- Co5AlTa2 [C222], +1.2% axial strain in the [100] direction: optB86b-vdW calculated Eg 0.00 eV